First-principles data

1. GeS5 (P1): r2SCAN+rVV10 computed band gap E_g 2.44 eV
2. Mo2RhB2 (Immm): r2SCAN net magnetization 0.00 μB/atom
3. TaNbSi2N6 (Cm): r2SCAN net magnetization 0.00 μB/atom
4. La3Ru7 (Pnma): r2SCAN density ρ 9.90 g cm⁻³, decomposition energy (negative if stable) 76 meV/atom, cohesive energy per atom 5.66 eV per atom, electronic DOS g(E_F) 0.90 per eV per atom
5. MgZn7Co16S32 (P-43m): r2SCAN net magnetization 0.00 μB/atom
6. Ag2ZnCoS3 (Cc): r2SCAN+rVV10 density ρ 5.37 g cm⁻³, decomposition energy (negative if stable) 166 meV/atom, cohesive energy per atom 3.52 eV per atom
7. V8Ru16ZnGe7 (Fm-3m): r2SCAN shear elastic modulus 123 GPa, Young's modulus 319 GPa
8. HfSb (P213): r2SCAN density ρ 11.29 g cm⁻³, decomposition energy (negative if stable) 12 meV/atom, cohesive energy per atom 5.07 eV per atom, electronic DOS g(E_F) 0.40 per eV per atom
9. Mn2NiZn (Fm-3m), (100) surface: r2SCAN surface formation energy 1.74 J m⁻²
10. Sc7Zr2S11 (C2/m): r2SCAN+rVV10 E_f -2.16 eV per atom
11. Hf2Zn (I4/mmm): r2SCAN density ρ 11.98 g cm⁻³, cohesive energy per atom 4.93 eV per atom, electronic DOS g(E_F) 0.67 per eV per atom
12. γ-In2Se3: G0W0 with spin-orbit coupling computed band gap E_g 2.17 eV [experiment: band gap 1.81 eV (γ)]
13. RbBaNiIrO6 (R-3m): r2SCAN+U E_f -1.59 eV per atom
14. FeGaGe (Fddd): r2SCAN largest atom-resolved magnetic moment 2.09 μ_B, J_s 0.52 T, unsigned degree of spin polarisation at E_F 18 %, ferromagnetic stabilization energy relative to the lowest competing magnetic order 8 meV per magnetic atom
15. NbVSe4 (P63/mmc), double counting: fixed, bands: pbesol, kelvin: 600: PBEsol+DMFT at 600 K with a fixed double counting, paramagnetic band gap of the paramagnetic state from DMFT 0.0 eV, mass renormalisation factor within DMFT 1.51, Sommerfeld parameter γ per f.u. in dynamical mean-field theory (DMFT) 24.6 mJ/(mol K²), max. long-lived local moment m_z (DMFT, PM phase) 0.74 μ_B, maximum root-mean-square z component of the instantaneous local moment in DMFT 1.97 μ_B
16. Ta2N (P-31m): r2SCAN shear elastic modulus 163 GPa, Young's modulus 415 GPa [experiment: Ta2N (P63/mmc): Young's modulus 400 GPa (film, vacuum annealed at 600 C, on sapphire, nanoindentation)]
17. LiCoCr4S8 (F-43m): HSE06 computed band gap E_g 0.00 eV
18. Ac2FeAlO6 (P4/mbm): r2SCAN+U computed band gap E_g 2.70 eV
19. pyrochlore Ca2Ru2O7: r2SCAN shear elastic modulus 95 GPa, Young's modulus 240 GPa
20. Ag2ZnSnS3 (Ima2): r2SCAN+rVV10 cell volume per atom 21.0 A^3/atom
21. Cr4Se3S3 (Cmc21): r2SCAN+rVV10 largest atom-resolved magnetic moment 2.75 μ_B, J_s 0.00 T, ferromagnetic stabilization energy relative to the lowest competing magnetic order -17 meV per magnetic atom
22. ZrTiCr2As2 (Pmc21): r2SCAN net magnetization 0.02 μB/atom
23. BiGa3O6 (Cmc21): r2SCAN E_f -1.89 eV per atom
24. CuFe2GeC2O4F12 (Pmna): r2SCAN+rVV10 cell volume per atom 12.8 A^3/atom